DFT results

DFT (r2SCAN) gives IrLaF6 (No. 225) a shortest Ir–F bond length of 2.00 angstrom and a shortest La–F bond length of 2.32 angstrom.
DFT (r2SCAN) gives ZnRh2NiC (No. 123) a shortest Ni–C bond length of 1.86 angstrom, a shortest Rh–C bond length of 2.01 angstrom and a shortest Rh–Zn bond length of 2.74 angstrom.
DFT (r2SCAN) gives Ga2TiSc (No. 123) a nearest-neighbour spacing d(Ga–Ga) of 2.89 angstrom and a shortest Sc–Ti bond length of 2.89 angstrom.
r2SCAN+rVV10 predicts that Na4SmTm3Te8 (R-3m) has a shortest Tm–Te bond length of 3.05 angstrom, a shortest Sm–Te bond length of 3.11 angstrom and a shortest Na–Te bond length of 3.16 angstrom.
DFT (r2SCAN) gives Ti2FePt2CuAl2 (P-4m2) a shortest Ti–Fe bond length of 2.62 angstrom, a shortest Ti–Pt bond length of 2.62 angstrom, a shortest Cu–Al bond length of 2.64 angstrom, a shortest Fe–Al bond length of 2.64 angstrom and a shortest Pt–Al bond length of 2.64 angstrom.
DFT (r2SCAN) predicts that Er3Pt4 (R-3) has a shortest Er–Pt bond length of 2.82 angstrom and a nearest-neighbour spacing d(Pt–Pt) of 2.83 angstrom.
DFT (r2SCAN) gives Ti3InO (Cmcm) a shortest Ti–O bond length of 2.05 angstrom and a shortest Ti–In bond length of 2.78 angstrom.
r2SCAN+rVV10 gives C11H11Cl2N3O3 (No. 2) a shortest H–N bond length of 1.03 angstrom, a shortest C–H bond length of 1.08 angstrom, a shortest C–O bond length of 1.22 angstrom, a shortest C–N bond length of 1.33 angstrom, a nearest-neighbour spacing d(C–C) of 1.38 angstrom and a shortest C–Cl bond length of 1.72 angstrom.
DFT (r2SCAN) gives In14Co7Zr9 (No. 225) a shortest Zr–Co bond length of 2.64 angstrom, a shortest Co–In bond length of 2.67 angstrom and a shortest Zr–In bond length of 2.97 angstrom.
r2SCAN+rVV10 gives AgBa2Sb3 (No. 69) a shortest Ag–Sb bond length of 2.69 angstrom and a shortest Ba–Sb bond length of 3.47 angstrom.
r2SCAN+rVV10 predicts that CH3NH3C4H5O6 (No. 1) has a shortest H–O bond length of 0.98 angstrom, a shortest H–N bond length of 1.02 angstrom, a shortest C–H bond length of 1.09 angstrom and a shortest C–O bond length of 1.23 angstrom.
r2SCAN+rVV10 predicts that Ba2CaIr (Immm) has a shortest Ca–Ir bond length of 2.84 angstrom and a shortest Ba–Ir bond length of 3.00 angstrom.